Simulation summary

Formula; Case; Theory; Remark; C_Q (e²qQ/h) of ¹¹⁵In [MHz]; Quadrupolar asymmetry
underdense amorphous InGaZnO4 of density 4.75 g/cm³; "In atom (neighbours O at 2.10, 2.14, 2.27 and 2.44 Å; H at 1.78 Å; nearest metal Ga at 3.27 Å; 1.78 Å from the defect) at an O vacancy holding one H (charge -1; as H on metal; the missing O was bonded to 3 In; nearest metals In at 2.0 Å, In at 2.6 Å, In at 2.9 Å, Zn at 3.1 Å and In at 3.6 Å)"; HSE06 on r2SCAN geometries; "such values missed their lab check, which had only other elements; a learned potential made the glass; metals trap two of the electrons, and in HSE06 such forms are almost never as stable as charge +1; the sign means little, as η is near 1"; -339; 0.99